First-principles data

We ran r²SCAN on aluminum-site silver (Ag_Al) in rhombohedral LaAlO3 and found that its nearest-neighbour distance dNN of Ag (neighbour: O), charge +2 is 1.97 Å, its Δr(Ag) from the lattice site, q = +2 is 0.00 Å, its nearest-neighbour distance dNN of Ag (neighbour: O), charge +1 is 1.98 Å, its Δr(Ag) from the lattice site, q = +1 is 0.00 Å, its nearest-neighbour distance dNN of Ag (neighbour: O), charge 0 is 2.06 Å and its Δr(Ag) from the lattice site, q = 0 is 0.00 Å.

We ran r²SCAN on strontium-site silver (Ag_Sr) in cubic SrTiO3 (Pm-3m, cubic) and found that its nearest-neighbour distance dNN of Ag (neighbour: O), charge +3 is 2.07 Å, its Δr(Ag) from the lattice site, q = +3 is 0.63 Å, its nearest-neighbour distance dNN of Ag (neighbour: O), charge +1 is 2.11 Å and its Δr(Ag) from the lattice site, q = +1 is 0.74 Å.

When Ag on Be's site in wurtzite BeO (P63mc) is calculated with r²SCAN, the nearest-neighbour distance dNN of Ag (neighbour: O), charge +2 is 1.96 Å, the Δr(Ag) from the lattice site, q = +2 is 0.25 Å, the nearest-neighbour distance dNN of Ag (neighbour: O), charge +1 is 1.97 Å, the Δr(Ag) from the lattice site, q = +1 is 0.21 Å, the nearest-neighbour distance dNN of Ag (neighbour: O), charge -1 is 2.07 Å and the Δr(Ag) from the lattice site, q = -1 is 0.06 Å.

When niobium-site silver (Ag_Nb) in ferroelectric LiNbO3 is calculated with DD-RSH-CAM, the nearest-neighbour distance dNN of Ag (neighbour: O), charge +6 is 1.90 Å, the Δr(Ag) from the lattice site, q = +6 is 0.44 Å, the nearest-neighbour distance dNN of Ag (neighbour: O), charge +4 is 1.93 Å, the Δr(Ag) from the lattice site, q = +4 is 0.40 Å, the nearest-neighbour distance dNN of Ag (neighbour: O), charge +3 is 1.93 Å and the Δr(Ag) from the lattice site, q = +3 is 0.35 Å.

When niobium-site silver (Ag_Nb) in B-Nb2O5 is calculated with r²SCAN, the nearest-neighbour distance dNN of Ag (neighbour: O), charge -3 is 2.05 Å, the Δr(Ag) from the lattice site, q = -3 is 0.10 Å, the nearest-neighbour distance dNN of Ag (neighbour: O), charge -4 is 2.19 Å and the Δr(Ag) from the lattice site, q = -4 is 0.07 Å.